Calculated properties

Compound	Symmetry	Case	observed	Method	Remark	Result
RbTlO2	R3m	-	-	SOGGA	doubtful	static relative permittivity 13
CaB2ZrO6	R-3c	-	-	WC	-	volume 11 A^3/atom
La2AuCu	Pm	-	-	DFT-LDA	-	formation enthalpy -0.4 eV per atom
NiAgIn4	P4/mmm	pressure: 3 GPa	-	HSE06 hybrid DFT	without LO-TO splitting	highest Γ-point phonon frequency 197 cm-1
BaBi2Al2O7	R32	-0.75% biaxial strain parallel to (0001)	-	r2SCAN meta-GGA	-	volume 18 A^3/atom
B4P3Sb	P3m1	+1% uniaxial strain along [1-100]	-	DFT (PBEsol)	-	volume 13 A^3/atom
rhombohedral perovskite LaAlO3	-	strained +2.25% in shear between [1-100] and [11-20]	-	DFT (PBEsol)	without LO-TO splitting	highest Γ-point phonon frequency 750 cm-1
MoPd4	R-3m	+0.75% biaxial strain in the (0001) plane	-	SevenNet-0 (machine-learned potential)	-	wavenumber of the lowest-lying optical phonon at the Brillouin zone centre (negative if imaginary) 51.97 cm-1
Sn3S3Se2Te	R3	-	-	r2SCAN+D3(BJ)-ATM+SOC	-	hole effective mass (harmonic mean over directions) 0.468 m₀
WV3C4	Pmm2	-	-	MACE-MPA-0 (machine-learned potential)	without LO-TO splitting	highest Γ-point phonon frequency 611 cm-1
ordered Mg0.4Zn0.6Se0.8Te0.2	R3m	-	-	PET-MAD-S 1.6 (machine-learned potential)	-	formation enthalpy -1.0 eV per atom
Nb2VMn3	P4/mmm	-	-	HSE06 hybrid DFT	-	calculated band gap 0.0 eV
Zr3CuAu2Ga3Sn3	P-1	-1% biaxial strain parallel to (010)	-	r2SCAN meta-GGA	-	density of states N(E) averaged over approximately E_F ± 0.4 eV 0.381 states/eV per atom; total energy per atom referenced to zero strain 1.830 meV atom⁻¹; ⟨σ_∥⟩ (tension positive) -1.636 GPa
KLiPdCl6	P312	-0.8% biaxial strain parallel to (11-20)	-	mBEEF	-	volume 27 A^3/atom
In2Al2N3Sb	Pmm2	-	-	TM	-	volume 17 A^3/atom
MgTe	R3m	-1% biaxial strain parallel to (0001)	unstrained MgTe (phase not stated): band gap = 3.49 eV	HSE06 hybrid DFT	-	calculated band gap 3.3 eV